trigonal GeSe2 (space group P-3m1, trigonal), free-standing 2D crystal, 1L nanosheet; optB86b-vdW; average DOS within approximately ±0.2 eV of the Fermi level: 0.320 states/eV per atom